First-principles data

We ran r²SCAN on KBaPaO4 (P4/mmm) and found that its cell volume per atom is 18.7 Å3/atom. We ran r2SCAN+U on CsFeF5 (P4/m) and found that its net magnetization is 0.00 μB/atom. When K$_2$LiTlCl$_6$ (Fm-3m) is calculated with r²SCAN, the formation energy is -1.67 eV per atom. When W2Mn3B5 (Amm2) is calculated with r²SCAN, the calculated density is 10.39 g/cm³, the E$_{compound}$ − E$_{competing}$ phases is 18 meV/atom and the electronic density of states at the Fermi level N(E$_F$) is 0.27 per eV per atom.